Compound, Symmetry, Theory, Remark, Electron band mass [mₑ]
Rb2KNaAu4Se2S2, Imm2, TASK, -, 0.53
GaAlIn2SbAs3, Pmm2, r2SCAN, -, 0.05
monoclinic Rb₂AuCuSe₂, C2/m, TASK, -, 0.44
tetragonal ordered Na₀.₅Li₁.₅Se, P-4m2, TASK, -, 0.41
YAlSbAsO8, I-4m2, TASK, -, 0.51
SrOCl, C2/m, r2SCAN+rVV10, -, 1.22
monoclinic SrPbCdO₂Br₂, Cm, mTASK, doubtful, 0.86
rhombohedral MgTiO₃, R32, PBEsol, -, 1.80